Computed values

amorphous HfO2 with 6.7 OH per nm², reaction O-H* + Ru(EtCp)2 → O-Ru(EtCp)* + EtCpH (Ru(EtCp)2 = bis(ethylcyclopentadienyl)ruthenium) at a full inhibitor layer of acetylacetone (enol) (bound by Hacac + OH* → C5H7O2* + H2O; 3.3 per nm²), 1.19 nm² cell, gas at 10 Pa by transition-state theory on rev-vdW-DF2//r²SCAN+rVV10 (remark: not checked against measurements; a higher saddle may lie on the way; a surface atom is drawn up, over an unknown barrier; an unconfirmed saddle; crowded by its periodic images; one patch of a glass that a learned potential made; with estimated vibrations) => log₁₀ of the net reaction rate per surface site (s⁻¹) at 150 °C, side reactions ignored -43.5, log₁₀ of the net reaction rate per surface site (s⁻¹) at 250 °C, side reactions ignored -35.5, log₁₀ of the net reaction rate per surface site (s⁻¹) at 350 °C, side reactions ignored -30.1
bare platinum(111), reaction Ru(tmm)(CO)3 → Ru(tmm)(CO)2* + CO* (Ru(tmm)(CO)3 = tricarbonyl(trimethylenemethane)ruthenium) at a full inhibitor layer of butanethiol (bound by BuSH → C4H9S* + ½ H2; 5.4 per nm²), 1.67 nm² cell, gas at 10 Pa by transition-state theory on optB88-vdW//r²SCAN+rVV10 (remark: not checked against measurements; from a constrained structure, not a true saddle; the final products' energy is unknown; with estimated vibrations) => log₁₀ of the net reaction rate per surface site (s⁻¹) at 150 °C, side reactions ignored -37.0, log₁₀ of the net reaction rate per surface site (s⁻¹) at 250 °C, side reactions ignored -30.3, log₁₀ of the net reaction rate per surface site (s⁻¹) at 350 °C, side reactions ignored -25.7
beta-Si3N4 (0001) with 6.0 OH and 6.0 NH groups per nm², reaction O-H* + Ru(EtCp)(dmpd) → O-Ru(dmpd)* + EtCpH (Ru(EtCp)(dmpd) = (2,4-dimethylpentadienyl)(ethylcyclopentadienyl)ruthenium), 1.50 nm² cell, gas at 10 Pa by transition-state theory on ωB97M-V//r²SCAN+rVV10 (remark: r2SCAN+rVV10 missed its lab check on sticking probabilities; the slab has a lower form; with estimated vibrations) => log₁₀ of the net reaction rate per surface site (s⁻¹) at 150 °C, side reactions ignored -19.2, log₁₀ of the net reaction rate per surface site (s⁻¹) at 250 °C, side reactions ignored -15.5, log₁₀ of the net reaction rate per surface site (s⁻¹) at 350 °C, side reactions ignored -13.0, log₁₀ of the net reaction rate per surface site (s⁻¹) at 450 °C, side reactions ignored -11.2
amorphous SiO2 with 4.1 OH/nm², reaction [C2H5O]* + MoOCl4 → Cl* + [C2H5O]MoOCl3 at a full inhibitor layer of ethanol (bound by EtOH + OH* → C2H5O* + H2O; 3.4 per nm²), 1.45 nm² cell, gas at 10 Pa by transition-state theory on rev-vdW-DF2//r²SCAN+rVV10 (remark: not checked against measurements; an unconfirmed saddle; one patch of a glass that a learned potential made; the slab has a lower form; with estimated vibrations) => log₁₀ of the net reaction rate per surface site (s⁻¹) at 250 °C, side reactions ignored -6.1, log₁₀ of the net reaction rate per surface site (s⁻¹) at 400 °C, side reactions ignored -5.0, log₁₀ of the net reaction rate per surface site (s⁻¹) at 550 °C, side reactions ignored -4.2
bare molybdenum(110), reaction Mo(CO)6 → Mo(CO)5* + CO* at a full inhibitor layer of HCOOH (bound by HCOOH → CHO2* + ½ H2; 7.2 per nm²), less one molecule per cell,, 1.54 nm² cell, gas at 10 Pa by transition-state theory on optB88-vdW//r²SCAN+rVV10 (remark: not checked against measurements; from a constrained structure, not a true saddle; the inhibitors move aside, over an unknown barrier; the top may be a constrained point on the way into the layer; with estimated vibrations) => log₁₀ of the net reaction rate per surface site (s⁻¹) at 150 °C, side reactions ignored -14.7, log₁₀ of the net reaction rate per surface site (s⁻¹) at 250 °C, side reactions ignored -12.4, log₁₀ of the net reaction rate per surface site (s⁻¹) at 350 °C, side reactions ignored -10.7
bare tungsten(110), reaction HfCp(NMe2)3 → Hf(C5H5)(NMe2)2* + NMe2* (HfCp(NMe2)3 = (cyclopentadienyl)tris(dimethylamido)hafnium) at a full inhibitor layer of iodoethane (bound by EtI → C2H4* + I* + ½ H2; 2.7 per nm²), 1.48 nm² cell, gas at 10 Pa by transition-state theory on r²SCAN+rVV10 (remark: not checked against measurements; the inhibitors move aside, over an unknown barrier; with estimated vibrations) => log₁₀ of the net reaction rate per surface site (s⁻¹) at 150 °C, side reactions ignored -24.3, log₁₀ of the net reaction rate per surface site (s⁻¹) at 250 °C, side reactions ignored -21.0, log₁₀ of the net reaction rate per surface site (s⁻¹) at 350 °C, side reactions ignored -18.8
bare copper(111), reaction triazole → C2H2N3* + H* (by C-H scission; triazole = 1,2,4-triazole), 0.88 nm² cell, gas at 10 Pa by transition-state theory on r²SCAN+rVV10 (remark: this method missed its lab check on sticking probabilities; assumes that the H is carried off; with estimated vibrations) => log₁₀ of the net reaction rate per surface site (s⁻¹) at 150 °C, side reactions ignored -0.5, log₁₀ of the net reaction rate per surface site (s⁻¹) at 250 °C, side reactions ignored -0.4, log₁₀ of the net reaction rate per surface site (s⁻¹) at 350 °C, side reactions ignored -0.3, log₁₀ of the net reaction rate per surface site (s⁻¹) at 450 °C, side reactions ignored -0.2
amorphous Al2O3 with 7.2 OH/nm², reaction O-H* + MoO2Cl2 → O-MoO2Cl* + HCl at a full inhibitor layer of trichloro(propyl)silane (bound by Si(nPr)Cl3 + H* → SiC3H7Cl2* + HCl; 2.7 per nm²), 1.11 nm² cell, gas at 10 Pa by transition-state theory on rev-vdW-DF2//r²SCAN+rVV10 (remark: not checked against measurements; from a constrained structure, not a true saddle; one patch of a glass that a learned potential made; the separated products may be too high; the slab has a lower form; with estimated vibrations) => log₁₀ of the net reaction rate per surface site (s⁻¹) at 250 °C, side reactions ignored -6.3, log₁₀ of the net reaction rate per surface site (s⁻¹) at 400 °C, side reactions ignored -5.2, log₁₀ of the net reaction rate per surface site (s⁻¹) at 550 °C, side reactions ignored -4.4